Calculated properties

| crystal | space group | theory | remark | volume [Å³/atom] |
|---|---|---|---|---|
| ZnCdN12 | P1 | HSE06 | - | 16.0 |
| trigonal SrSiBi2O8 | P-3, trigonal | GAM | - | 15.0 |
| tetragonal Nb2MoSi2 | P4/mbm, tetragonal | PBEsol | - | 15.1 |
| monoclinic Li2CdCoN2 | Cm, monoclinic | PBEsol | doubtful: a reported test of magnetic order or of stability may not show what is said of it | 11.0 |
| NbW3 | Immm | r2SCAN+SOC | - | 16.3 |
| orthorhombic NbSi2C3 | Imm2, orthorhombic | PBEsol | - | 11.5 |
| monoclinic Pb6SSe5 | C2/m, monoclinic | r²SCAN | - | 29.0 |
| trigonal AsP | P3m1, trigonal | LDA | doubtful: it relaxed to a cell whose proportions differ from the given one's by over 8% | 20.0 |
| LaC8 | P6/mmm | MS2 | - | 11.2 |
| monoclinic Ca2Sb2O2Se3 | C2/m, monoclinic | SevenNet-l3i5 (machine-learned potential) | - | 23.1 |
| monoclinic Cs2ZrCl4Br2 | C2/m, monoclinic | PBEsol | - | 31.8 |
| RuPt4Pd | P4/mmm | PBEsol | - | 14.6 |
| orthorhombic MgCd2Se2Te | Cmc21, orthorhombic | LDA | - | 28.3 |
| monoclinic Y4Ga2Sn3Ge | Cm, monoclinic | HSE06 | - | 24.5 |
| orthorhombic Ca2Ir2Ni | Immm, orthorhombic | PBEsol | - | 19.3 |
| trigonal CsLiSnCl6 | P312, trigonal | HSE06 | - | 32.7 |